Calculated properties

Calculations on Cs migration by the vacancy mechanism in CsBr (CsCl-type, charge -1) with RPA+ on HSE06's orbitals (remark: not checked against measurements) yield an E_mig for a single NN jump of 4.33 Å of 0.40 eV.
With DFT-r2SCAN, we obtain for diffusion of Hf-site Mg via Hf vacancies in HfO₂ (monoclinic, q=-6) (remark: The guest and the vacancy have formal charges of one sign, so they may repel, and be kept together only by the definition; this method missed its lab check) a ΔE_m ([0 0 1] direction) of 2.11 eV.
Calculations on interstitial Ca diffusion in BAs (zinc-blende, q=+2) with DFT-r2SCAN (remark: this method missed its lab check) yield a migration barrier in all three dimensions of 2.30 eV.
Calculations on interstitial Hf diffusion in GaAs (q=+2, unpaired electrons: 2) with DFT-HSE06 (remark: The search reached its limit of time before it had tried every likely hop, so a lower path is likelier than usual; If the spin changes on the way, to 0 unpaired electrons, the barrier in r2SCAN could be as low as 0.98 eV; If the spin changes on the way, to 0 unpaired electrons, the barrier in HSE06 could be as low as 1.01 eV) yield a migration barrier in all three dimensions of 1.77 eV.
With RPA+ on HSE06's orbitals, we obtain for diffusion of O-site S via O vacancies in GeO₂ (α-quartz, q=+2) (remark: this method missed its lab check) a ΔE_m ([0 0 1] direction) of 2.95 eV.
With DFT-HSE06, we obtain for diffusion of Ga-site Ca via Ga vacancies in GaP (q=-4) (remark: The guest and the vacancy have formal charges of one sign, so they may repel, and be kept together only by the definition; The r2SCAN search in 216 sites also met a path whose top is at only about 1.9 eV) an energy barrier for three-dimensional migration of 2.28 eV.
Calculations on interstitial Au diffusion in Sc₂O₃ (Ia3̄) (bixbyite, q=-1) with DFT-HSE06 (remark: In r2SCAN a form with the displaced host atom further from the guest, or the host further rearranged, lies up to 0.8 eV below the lowest compact form) yield an energy barrier for three-dimensional migration of 1.51 eV.
With DFT-r2SCAN, we obtain for interstitial H diffusion in InGaZnO₄ (P2/m) (ordered crystalline, q=+1) a barrier to migration in the [0 1 0] direction of 0.38 eV, an upper bound on the migration barrier in the (0 0 1) plane of 0.55 eV and an upper bound for the barrier height of long-range 3-D migration of 1.38 eV.